Within DFT (PBEsol), Zn$_2$Ge$_2$Sb$_3$P (C2, No. 5) is found to have an E$_f$ of -0.01 eV atom⁻¹.
Cs$_8$Rb$_2$KNaAs$_4$ (Imm2, No. 44) was studied in DFT (LDA) (remark: doubtful: it includes the strain energy of another functional's geometry), where its E$_f$ equals -0.49 eV atom⁻¹.
Ba$_2$Mg$_4$SbAsBi$_2$ (Cm, No. 8) was studied in hybrid DFT (HSE06), where its E$_f$ equals -0.87 eV atom⁻¹.
Na3YCl6 (R-3) was studied in hybrid DFT (HSE06), where its E$_f$ equals -2.16 eV atom⁻¹.
Within DFT (r2SCAN), AuCuF6 (R-3) is found to have an E$_f$ of -1.34 eV atom⁻¹.
Within SevenNet-l3i5+D3(BJ) (machine-learned potential), CsRbBr$_2$F$_2$ (I4mm, No. 107) is found to have an E$_f$ of -2.00 eV atom⁻¹.
Within PET-MAD-S 1.6 (machine-learned potential), Pd$_2$AsTe (P2$_1$/c, No. 14) is found to have an E$_f$ of -0.33 eV atom⁻¹.
Within DFT (PBEsol), Ru4RhNi (P3m1) is found to have an E$_f$ of 0.06 eV atom⁻¹.
Within MS-PBEl, PdZrAs$_2$ (P4/nmm, No. 129) (remark: doubtful: it includes the strain energy of another functional's geometry) is found to have an E$_f$ of -0.82 eV atom⁻¹.
CuAgZnSnS$_4$ (P2$_1$, No. 4) was studied in r2SCAN-L (remark: doubtful: it includes the strain energy of another functional's geometry), where its E$_f$ equals -0.48 eV atom⁻¹.
Within DFT (r2SCAN), a two-dimensional crystal of InGeTe$_3$ (P$\bar{3}$1m, No. 162) (layer number N = 1) (remark: doubtful: it includes the strain energy of another functional's geometry) is found to have an E$_f$ of -0.25 eV atom⁻¹.
Within PET-OMAD-S (machine-learned potential), InAl2C (P63/mmc) is found to have an E$_f$ of 0.05 eV atom⁻¹.
Within PET-OMAD-S (machine-learned potential), PdPtCuAl (Fmmm, No. 69) is found to have an E$_f$ of -0.66 eV atom⁻¹.
Within DFT (PBEsol), Y2HfN3 (P-3m1) is found to have an E$_f$ of -1.90 eV atom⁻¹.
Nb$_6$Mo$_5$Pt (Immm, No. 71) was studied in DFT (r2SCAN), where its E$_f$ equals -0.24 eV atom⁻¹.
Within MACE-MPA-0 (machine-learned potential), Hf2TiAl3 (P63/mmc) is found to have an E$_f$ of -0.40 eV atom⁻¹.
Within WC, L10 PtHg (remark: doubtful: it includes the strain energy of another functional's geometry) is found to have an E$_f$ of -0.26 eV atom⁻¹.
FrLi$_3$S$_2$ (P$\bar{3}$m1, No. 164) was studied in PET-MAD-S 1.6 (machine-learned potential) (remark: doubtful: it relaxed to a cell whose proportions differ from the given one's by over 8%), where its E$_f$ equals -1.13 eV atom⁻¹.
AsSeCl (P21/m) was studied in rev-vdW-DF2, where its E$_f$ equals -0.44 eV atom⁻¹.
Within DFT (PBEsol), NaSrAs (F$\bar{4}$3m, No. 216) is found to have an E$_f$ of -0.84 eV atom⁻¹.
Within MACE-MPA-0 (machine-learned potential), Pt12AlGa3 (P-42m) is found to have an E$_f$ of -0.52 eV atom⁻¹.
CsRbScAgF$_6$ (R3, No. 146) was studied in DFT (LDA), where its E$_f$ equals -3.11 eV atom⁻¹.
W$_6$Ni$_7$ (R$\bar{3}$m, No. 166) was studied in DFT (r2SCAN), where its E$_f$ equals 0.01 eV atom⁻¹.
MoW$_2$Pt$_6$Cu$_3$ (Cmmm, No. 65) was studied in hybrid DFT (HSE06) (remark: doubtful: it includes the strain energy of another functional's geometry), where its E$_f$ equals -0.32 eV atom⁻¹.